Calculated properties

Compound	Case	Theory	Remark	Electric quadrupole interaction constant C_Q(⁶⁷Zn) [MHz]
InGaZnO4 with an amorphous structure	Zn atom (bonded to 3 O; to 4 O without the defect; 2.16 Å from the defect) at an O vacancy holding one H (charge -1; as H on metal; the missing O was bonded to 1 In, 1 Ga and 1 Zn; nearest metals Ga at 1.4 Å, In at 1.7 Å, Zn at 2.2 Å, Zn at 3.3 Å and In at 3.5 Å)	LAK on r2SCAN geometries	such values missed their lab check; a learned potential made the glass; metals trap two of the electrons, and in HSE06 such forms are almost never as stable as charge +1	50.9